Computed values

* methylated amorphous SiO₂ with 2.8 × 10¹⁴ Si-CH₃/cm² and 1.4 × 10¹⁴ OH/cm² (SiOCH model), reaction tBuCOOH → O2CtBu* + H* (by O-H scission, opening one of the surface's Si-O bonds; tBuCOOH = pivalic acid), cell footprint 1.45 nm²: r2SCAN+rVV10 (remark: one patch of a glass that a learned potential made; the slab may have a lower form) H–O separation at the saddle point for the bond that forms 1.04 Å, O–Si separation at the saddle point for the bond that forms 1.75 Å, d_TS(O–H) of the bond cleaved in the reaction 1.42 Å, d_TS(O–Si) of the bond cleaved in the reaction 2.20 Å, lower limit on the imaginary-mode wavenumber at the TS 80 1/cm